Compound & Space group & System & Theory & Remark & Result & experimental value \\
\hline
PtFe$_2$ & No. 225 & - & HSE06 & - & near-Fermi-level density of states (DOS, window half-width ≈ 0.2 eV) 0.348 states/eV per atom; spin polarisation near the Fermi level -35.40 %; maximum site-projected spin moment 3.711 μB & - \\
LaZnGa$_2$ & No. 123 & - & r2SCAN+SOC & - & near-Fermi-level density of states (DOS, window half-width ≈ 0.2 eV) 0.413 states/eV per atom; average v$_F$ 6.402 10⁵ m/s & - \\
RuGe$_2$ & No. 140 & - & r2SCAN+D3(BJ) & - & near-Fermi-level density of states (DOS, window half-width ≈ 0.4 eV) 0.483 states/eV per atom & - \\
TiCuAl$_2$ & No. 225 & - & N12 & - & lowest Γ-point phonon frequency excluding acoustic modes (imaginary reported as negative) 183.6 cm-1 & - \\
Ga$_2$S$_2$Se & No. 9 & ε$_{biax}$ = -3% in the (001) plane, all other strains zero & HSE06 & - & computed smallest valence-to-conduction band gap at the same k-point 2.831 eV; elastic strain energy 9.911 meV/atom; avg. in-plane stress (+ = tension) -2.482 GPa & - \\
V & No. 227 & - & HSE06 & - & computed band gap 0.00 eV & V (phase not stated): band gap = 0 eV (metallic, no gap) \\
Sr$_2$IrGa & No. 160 & - & vdW-DF-cx & doubtful & average v$_F$ 3.960 10⁵ m/s & - \\
CrFe2ScN & P4/mmm & on the lattice of MoFe2ScN & TM & - & net magnetization 0.31 μB/atom & - \\